First-principles data

1. wurtzite AlN with Sc on 33.3% of the cation sites, with the dopants filling whole columns along c, stress-free, Al32Sc16N48 cell: r²SCAN+rVV10 effective coordination number of Al 4.0, mean bond length of Al 1.904 Å, effective coordination number of Sc 4.0, mean bond length of Sc 2.077 Å, effective coordination number of N 3.8, mean bond length of N 1.944 Å
2. wurtzite AlN with Ca on 8.33% of the cation sites and Si on 8.33% of the cation sites, (0001) film at -2% biaxial strain, one quasi-random Al40Ca4Si4N48 cell: r²SCAN+rVV10 effective coordination number of Al 3.9, mean bond length of Al 1.874 Å, effective coordination number of Ca 4.0, mean bond length of Ca 2.201 Å, effective coordination number of Si 3.9, mean bond length of Si 1.773 Å
3. wurtzite AlN with Sr on 25% of the cation sites and Hf on 25% of the cation sites, stress-free, one quasi-random Al24Sr12Hf12N48 cell: r²SCAN+rVV10 effective coordination number of Al 3.8, mean bond length of Al 1.915 Å, effective coordination number of Sr 4.3, mean bond length of Sr 2.494 Å, effective coordination number of Hf 3.8, mean bond length of Hf 2.058 Å
4. AlN with 16.7% cation-site In doping in the layered-hexagonal (h-BN-type) phase, layers held planar, wz (0001) in-plane lattice, ε_∥ = -2%, 1 SQS, Al40In8N48: r²SCAN+rVV10 effective coordination number of Al 3.2, mean bond length of Al 1.781 Å, effective coordination number of In 3.3, mean bond length of In 1.999 Å, effective coordination number of N 3.1, mean bond length of N 1.798 Å
5. calcium and zirconium co-doped AlN, hexagonal BN-like polymorph with planarity enforced, 4.17% and 4.17% of cation sites respectively, fully relaxed, single Al44Ca2Zr2N48 SQS: r²SCAN+rVV10 effective coordination number of Al 4.6, mean bond length of Al 1.953 Å, effective coordination number of Ca 5.0, mean bond length of Ca 2.212 Å, effective coordination number of Zr 4.9, mean bond length of Zr 2.097 Å
6. polar orthorhombic (Pca2_1) ZrO2, Al on 6.25% of cation sites, compensating O vacancies on 1.56% of O sites, uncompensated O vacancies on 1.56% of O sites, fully relaxed, single Zr30Al2O62 SQS: r²SCAN+rVV10 effective coordination number of Al 5.0, mean bond length of Al 1.896 Å, effective coordination number of Zr 6.5, mean bond length of Zr 2.139 Å, effective coordination number of O 3.3, mean bond length of O 2.119 Å
7. wurtzite-type AlN with magnesium substituted on 8.33% and zirconium on 8.33% of the cation sites, (0001) film, -3% epitaxial strain, one Al40Mg4Zr4N48 SQS supercell: r²SCAN+rVV10 effective coordination number of Al 4.0, mean bond length of Al 1.870 Å, effective coordination number of Mg 4.0, mean bond length of Mg 2.019 Å, effective coordination number of Zr 4.0, mean bond length of Zr 2.032 Å
8. non-polar orthorhombic (Pbcn) HfO2 with Al on 6.25% of the cation sites and compensating vacancies on 1.56% of the O sites, with the dopants filling adjacent cation planes in turn, normal to the polar phase's c axis, Hf30Al2O63 supercell, zero stress: r²SCAN+rVV10 effective coordination number of Al 4.8, mean bond length of Al 1.876 Å, effective coordination number of Hf 5.8, mean bond length of Hf 2.078 Å, effective coordination number of O 2.9, mean bond length of O 2.063 Å